{"formula": "In₂NbVO₈", "sg": "I4̄", "xc": "LDA+U", "hole effective mass mh* harmonically averaged over directions [m₀]": 1.928}
{"formula": "K₂LiScCl₆", "sg": "I4/m", "xc": "r2SCAN+rVV10", "remark": "doubtful", "hole effective mass mh* harmonically averaged over directions [m₀]": 1.866}
{"formula": "MgCdZn₂TeSe₃", "sg": "Pm", "xc": "DFT-r2SCAN", "hole effective mass mh* harmonically averaged over directions [m₀]": 0.371, "enthalpy of mixing ΔH_mix from the R3m end members MgCdZn₂Te₄ and MgCdZn₂Se₄ [meV per atom]": 37.88}
{"formula": "Mg₄Zn₄SeTe₇", "sg": "Pmm2", "xc": "BLYP", "hole effective mass mh* harmonically averaged over directions [m₀]": 0.308}
{"formula": "ScIn3GaN5", "sg": "Imm2", "xc": "vdW-DF2", "hole effective mass mh* harmonically averaged over directions [m₀]": 0.633}
{"formula": "ordered HfS₀.₅Se₁.₅", "sg": "P2/m", "xc": "MS-PBEl", "hole effective mass mh* harmonically averaged over directions [m₀]": 0.279}
{"formula": "Ge₂Mg₂Se₂STe", "sg": "Cm", "xc": "DFT-r2SCAN", "hole effective mass mh* harmonically averaged over directions [m₀]": 0.322, "median of the energy distribution of optical transitions [eV]": 3.471, "enthalpy of mixing ΔH_mix from the Cm end members Ge₂Mg₂S₃Te and Ge₂Mg₂Se₃Te [meV per atom]": 8.137}
{"formula": "Na2PtTe2", "sg": "Cmc21", "xc": "DFT-PBEsol", "hole effective mass mh* harmonically averaged over directions [m₀]": 0.884, "Hill shear modulus [GPa]": 8.93, "isotropic Young's modulus in the Voigt–Reuss–Hill (VRH) scheme [GPa]": 24.08, "polycrystalline Poisson's ratio ν (Hill average)": 0.348, "polycrystalline longitudinal sound velocity [km s⁻¹]": 2.497}
{"formula": "ordered Ga₀.₈Al₀.₂P", "sg": "R3m", "xc": "DFT-r2SCAN", "hole effective mass mh* harmonically averaged over directions [m₀]": 0.252}
{"formula": "Y₂Sc₂Cu₄O₄TeSe₃", "sg": "I4mm", "xc": "MS0", "remark": "doubtful", "hole effective mass mh* harmonically averaged over directions [m₀]": 0.618}
{"formula": "Sr₄SnPbS₆", "sg": "C2", "xc": "BLYP", "hole effective mass mh* harmonically averaged over directions [m₀]": 1.254}
{"formula": "magnesium germanium nitride (MgGeN₂)", "sg": "I4̄2d", "xc": "DFT (LDA)", "hole effective mass mh* harmonically averaged over directions [m₀]": 0.557}
{"formula": "BaSeAs2O8", "sg": "C2/m", "xc": "DFT-HSE06", "remark": "doubtful", "hole effective mass mh* harmonically averaged over directions [m₀]": 1.789}
{"formula": "Cs2PbSbH", "sg": "P21/m", "xc": "DFT-r2SCAN", "hole effective mass mh* harmonically averaged over directions [m₀]": 0.644}
{"formula": "BaHfSn₂O₇", "sg": "C2", "xc": "DFT-HSE06", "hole effective mass mh* harmonically averaged over directions [m₀]": 2.011}
{"formula": "Rb₂Cs₂Au₈AsP₃", "sg": "C222", "xc": "DFT-PBEsol", "hole effective mass mh* harmonically averaged over directions [m₀]": 0.255, "median of the energy distribution of optical transitions [eV]": 2.225, "enthalpy of mixing ΔH_mix from the I4̄m2 end members RbCsAu₄P₂ and RbCsAu₄As₂ [meV per atom]": 1.125}
{"formula": "CsKMg₂Sb₂", "sg": "P4mm", "xc": "BEEF-vdW", "hole effective mass mh* harmonically averaged over directions [m₀]": 0.522, "Hill shear modulus [GPa]": 10.79, "isotropic Young's modulus in the Voigt–Reuss–Hill (VRH) scheme [GPa]": 26.68, "C11 [GPa]": 45.95, "C12 [GPa]": 6.30, "C13 [GPa]": 9.85}
{"formula": "InSbS", "sg": "Pm", "xc": "HSE06+D3", "hole effective mass mh* harmonically averaged over directions [m₀]": 1.140}
{"formula": "Bi₄S₃O₃", "sg": "Cc", "xc": "DFT-r2SCAN", "hole effective mass mh* harmonically averaged over directions [m₀]": 0.974}
{"formula": "boron monoselenide (BSe)", "sg": "Fmm2", "case": "2D form, 2 monolayers", "xc": "rVV10", "hole effective mass mh* harmonically averaged over directions [m₀]": 4.548}
{"formula": "CdMg2S2Se", "sg": "Cm", "xc": "AK13", "hole effective mass mh* harmonically averaged over directions [m₀]": 0.677}
{"formula": "hafnium diselenide (HfSe₂)", "sg": "Pca2₁", "xc": "WC", "hole effective mass mh* harmonically averaged over directions [m₀]": 0.265}
{"formula": "Be₃HgMg₂Te₆", "sg": "Cm", "xc": "DFT-PBEsol", "hole effective mass mh* harmonically averaged over directions [m₀]": 0.417}
{"formula": "SnGeS₂Se₂", "sg": "P1", "xc": "BEEF-vdW", "remark": "doubtful", "hole effective mass mh* harmonically averaged over directions [m₀]": 0.632}